We ran DFT-r2SCAN on AlAg₅Y₆ (space group Cmmm, #65) (remark: metallic, and in good metals electrons carry most of the heat) and found that its Pugh's ratio B/G is 2.31, its vl is 4.19 km/s, its shear wave velocity is 2.19 km/s, its mean acoustic wave velocity is 2.45 km/s, its Debye temperature TD is 254 K and its lower limit of lattice thermal conductivity is 0.58 W/(m K).

We ran DFT-r2SCAN on Ir₃Si₅ (space group P2₁/c, #14) and found that its Pugh's ratio B/G is 1.71, its vl is 5.99 km/s, its shear wave velocity is 3.44 km/s, its mean acoustic wave velocity is 3.82 km/s, its Debye temperature TD is 463 K and its lower limit of lattice thermal conductivity is 1.2 W/(m K).